Calculated properties

Compound	System	Theory	Remark	Mean initial-state Ga 2p binding-energy shift (relative to the mean line inside the β-Ga2O3) [eV]	Lowest initial-state Ga 2p binding-energy shift (relative to the mean line inside the β-Ga2O3) [eV]	Highest initial-state Ga 2p binding-energy shift (relative to the mean line inside the β-Ga2O3) [eV]
a-SiO2/(-201) β-Ga2O3 heterostructure	model's 29 Ga atoms bonded to four O in the β-Ga2O3 in a stack	PBEsol on HSE06 geometries	atoms' shifts narrowly missed their lab check; one small model of the interface	0.10	-0.20	0.48